DFT results

We ran DFT (PBEsol) on In3Al3P2Sb4 in P3m1 and found that its K$_{0}$ is 54 GPa.

When RbSbTe2 in R3m is calculated with PET-MAD-S 1.6 (machine-learned potential), the K$_{0}$ is 25 GPa.

When Ti8Al2BiSb in P-1 is calculated with DFT (PBEsol), the K$_{0}$ is 121 GPa.

When ZrRuTe in F-43m is calculated with N12, the K$_{0}$ is 156 GPa.

When triclinic Al1 Na1 P2 S3 Se3 in P1 is calculated with rVV10, the K$_{0}$ is 28 GPa.

We ran DFT (PBEsol) on tetragonal In3 Sb1 Se2 in I4/mmm and found that its K$_{0}$ is 58 GPa.

When Nb3VMo4 in P4/mmm is calculated with PET-OMat-S (machine-learned potential), the K$_{0}$ is 212 GPa.

We ran DFT (PBEsol) on tetragonal Ge1 O4 V1 in I$\bar{4}$ and found that its K$_{0}$ is 17 GPa.

We ran vdW-DF2 on tetragonal ordered Ge$_{0.5}$Si$_{2}$Sn$_{0.5}$C$_{2}$ in I$\bar{4}$ and found that its K$_{0}$ is 130 GPa.

We ran PET-MAD-S 1.6+D3(BJ) (machine-learned potential) on Cs3AuI2 in I4/mmm and found that its K$_{0}$ is 10 GPa.

We ran DFT (PBEsol) on Sc2SeS in R-3m and found that its K$_{0}$ is 98 GPa.

When monoclinic Ga1 In1 S2 Se1 in Cm is calculated with DFT (PBEsol), the K$_{0}$ is 29 GPa.

We ran DFT (PBEsol) on tetragonal Cr4 Ga1 in I4/m and found that its K$_{0}$ is 244 GPa.

We ran r2SCAN meta-GGA on tetragonal Gd1 H1 O1 in P4/nmm and found that its K$_{0}$ is 140 GPa.

We ran SevenNet-l3i5 (machine-learned potential) on rhombohedral Er1 O2 Sc1 in R$\bar{3}$m and found that its K$_{0}$ is 91 GPa.

We ran MACE-MPA-0 (machine-learned potential) on monoclinic C1 Ge3 Hf1 Nb1 Si2 in Cm and found that its K$_{0}$ is 76 GPa.